Formula; Case; Functional; Remark; log10 of an upper bound on the high-pressure rate constant in s⁻¹ at 200 °C; log10 of an upper bound on the high-pressure rate constant in s⁻¹ at 300 °C; log10 of an upper bound on the high-pressure rate constant in s⁻¹ at 400 °C
gas-phase reaction GeH3(nPr) → GeH3 + nPr; -; a collision-limit estimate on r²SCAN-D4//PBE0-D3(BJ); not checked against measurements; -12.5; -7.0; -3.1
gas-phase reaction Mg(OtBu)2 → Mg(OtBu) + OtBu; -; a collision-limit estimate on PBE0-D3(BJ); not checked against measurements; -22.2; -15.0; -10.0
gas-phase reaction Cu(acac)(PH3) → Cu(acac) + PH3; acac: acetylacetonato; a collision-limit estimate on PBE0-D3(BJ); not checked against measurements; 1.2; 3.9; 5.8
gas-phase reaction MoCl5(NCO) → MoCl5 + NCO; -; a collision-limit estimate on PBE0-D3(BJ); not checked against measurements; 0.8; 4.0; 6.2
gas-phase reaction BH2(NEtMe) → BH2 + NEtMe; -; a collision-limit estimate on CCSD(T)//PBE0-D3(BJ); not checked against measurements; -41.5; -30.9; -23.4
the gas-phase reaction GeCl2(NH2)2 → GeCl2(NH2) + NH2; -; a collision-limit estimate on r²SCAN-D4//PBE0-D3(BJ); not checked against measurements; -17.4; -11.2; -6.8
gas-phase reaction Ge(NMe2)(OiPr)3 → Ge(OiPr)3 + NMe2; -; a collision-limit estimate on ωB97M(2)//PBE0-D3(BJ); not checked against measurements; -15.6; -9.3; -4.9
gas-phase reaction CrCp2 → CrCp + Cp; -; a collision-limit estimate on r²SCAN-D4//PBE0-D3(BJ); "not checked against measurements; a ground state's spin is unsure"; -22.7; -15.2; -9.9
the gas-phase reaction MoCp(CO)2(NO) → MoCp(CO)(NO) + CO; -; a collision-limit estimate on PBE0-D3(BJ); "not checked against measurements; a ground state's spin is unsure"; -7.0; -2.6; 0.5
gas-phase reaction La(NCO)3 → La(NCO)2 + NCO; -; a collision-limit estimate on r²SCAN-D4//PBE0-D3(BJ); not checked against measurements; -36.0; -26.5; -19.8
gas-phase reaction ZnCl2(C2H4) → ZnCl2 + C2H4; -; a collision-limit estimate on CCSD(T)//PBE0-D3(BJ); "not checked against measurements; a ligand is only loosely held"; 12.0; 12.7; 13.1
gas-phase reaction Li(C5Me5) → Li + C5Me5; -; a collision-limit estimate on CCSD(T)//PBE0-D3(BJ); not checked against measurements; -16.1; -10.1; -6.0
the gas-phase reaction V(nPr)Cl3 → VCl3 + nPr; -; a collision-limit estimate on ωB97M(2)//PBE0-D3(BJ); not checked against measurements; -1.4; 2.3; 4.8
gas-phase reaction AlBr3 → AlBr2 + Br; -; a collision-limit estimate on ωB97M-V//PBE0-D3(BJ); not checked against measurements; -27.3; -19.6; -14.1
gas-phase reaction PtBr → Pt + Br; -; a collision-limit estimate on PBE0-D3(BJ); "not checked against measurements; spin-orbit coupling is treated only roughly; a ground state's spin is unsure"; -13.8; -8.8; -5.3
the gas-phase reaction SiEtF3 → SiEtF2 + F; -; a collision-limit estimate on PBE0-D3(BJ); not checked against measurements; -54.8; -42.2; -33.3